ZrOs (space group Pm-3m), at the r2SCAN equilibrium geometry
functional: PBEsol + Boltzmann transport with a constant mean free path
remark: the same calculation in r2SCAN missed its lab check
ordinary low-field Hall coefficient R_H at 295 K (negative for electrons): 3.00 ×10⁻¹⁰ m³/C

TaCoSi (space group Pnma), r2SCAN structure, axes b < a < c
functional: HSE06 + Boltzmann transport with a constant mean free path
remark: the same calculation in r2SCAN missed its lab check; the mean Hall coefficient's sign depends on the scattering that is assumed
weak-field ordinary Hall coefficient at 295 K with the magnetic field along the a axis: -12.2 ×10⁻¹⁰ m³/C
low-field Hall coefficient R_0 for H ∥ b at T = 295 K: 13.1 ×10⁻¹⁰ m³/C
normal Hall coefficient at 295 K in a weak magnetic field parallel to c (negative for n-type conduction): 1.21 ×10⁻¹⁰ m³/C
orientation-averaged normal Hall coefficient at 295 K (low field, negative for n-type conduction): 0.708 ×10⁻¹⁰ m³/C

PtSn4-type IrSn4, r²SCAN meta-GGA geometry, axes labelled b, a, c from longest to shortest
functional: r2SCAN + SOC + Boltzmann transport with a constant relaxation time
remark: the same calculation in r2SCAN missed its lab check on Hall coefficients for a constant mean free path
weak-field ordinary Hall coefficient at 295 K with the magnetic field along the a axis: 1.62 ×10⁻¹⁰ m³/C
low-field Hall coefficient R_0 for H ∥ b at T = 295 K: 7.07 ×10⁻¹⁰ m³/C
normal Hall coefficient at 295 K in a weak magnetic field parallel to c (negative for n-type conduction): 1.96 ×10⁻¹⁰ m³/C
orientation-averaged normal Hall coefficient at 295 K (low field, negative for n-type conduction): 3.55 ×10⁻¹⁰ m³/C

RhP3 (rhodium triphosphide) (space group Im-3), at the r2SCAN equilibrium geometry
functional: r2SCAN + Boltzmann transport with a constant mean free path
remark: this method missed its lab check; its Fermi surface is small, so slight doping could change this greatly; the mean Hall coefficient's sign depends on the scattering that is assumed; the bands' parts of the mean Hall coefficient nearly cancel, so unequal scattering could change even its sign
ordinary low-field Hall coefficient R_H at 295 K (negative for electrons): -78.3 ×10⁻¹⁰ m³/C

CuAl2-type AgIn2
functional: r2SCAN + Boltzmann transport with electron-phonon scattering
remark: this method missed its lab check on Hall coefficients for a constant mean free path
weak-field ordinary Hall coefficient at 295 K with the magnetic field along the a axis: -0.600 ×10⁻¹⁰ m³/C
normal Hall coefficient at 295 K in a weak magnetic field parallel to c (negative for n-type conduction): -0.924 ×10⁻¹⁰ m³/C
orientation-averaged normal Hall coefficient at 295 K (low field, negative for n-type conduction): -0.708 ×10⁻¹⁰ m³/C
295 K Hall mobility calculated from directional means (phonon scattering only): 5.5 cm2/V·s

Pu2C3-type lanthanum sesquicarbide, at the r2SCAN equilibrium geometry
functional: HSE06 + Boltzmann transport with a constant relaxation time
remark: the same calculation in r2SCAN missed its lab check on Hall coefficients for a constant mean free path
ordinary low-field Hall coefficient R_H at 295 K (negative for electrons): 0.851 ×10⁻¹⁰ m³/C

LaHg3 (space group P6_3/mmc), at the r2SCAN equilibrium geometry
functional: r2SCAN + SOC + Boltzmann transport with a constant relaxation time
remark: the same calculation in r2SCAN missed its lab check on Hall coefficients for a constant mean free path; the mean Hall coefficient's sign depends on the scattering that is assumed
weak-field ordinary Hall coefficient at 295 K with the magnetic field along the a axis: -2.61 ×10⁻¹⁰ m³/C
normal Hall coefficient at 295 K in a weak magnetic field parallel to c (negative for n-type conduction): -3.03 ×10⁻¹⁰ m³/C
orientation-averaged normal Hall coefficient at 295 K (low field, negative for n-type conduction): -2.75 ×10⁻¹⁰ m³/C

Pt3Ga7 (space group Im-3m), at the r2SCAN equilibrium geometry
functional: PBEsol + Boltzmann transport with a constant relaxation time
remark: the same calculation in r2SCAN missed its lab check on Hall coefficients for a constant mean free path; the mean Hall coefficient's sign depends on the scattering that is assumed
ordinary low-field Hall coefficient R_H at 295 K (negative for electrons): 0.356 ×10⁻¹⁰ m³/C